Calculated properties

r²SCAN gives the (21-30) surface of ZrTiCrMn3 (P63mc) a γ<sub>surf</sub> of 2.0 J/m².